Simulation summary

Hf1 O2 (Pbcn) by r2SCAN+rVV10 -> compression modulus 186 GPa; vs observed: Hf1 O2 (PbCl2 type, Pnma): bulk modulus 340 GPa
ordered Mg0.5Zn0.5O (P3m1) by DFT (r2SCAN) -> Debye average elastic wave velocity (v_m) 3.70 km/s, maximum sound velocity over all directions 6.97 km/s, minimum acoustic velocity v_min over all propagation directions 3.26 km/s, acoustic impedance Z (polycrystal) 29.1 MRayl, Cahill minimum thermal conductivity κ_min at 300 K 1.17 W/(m K)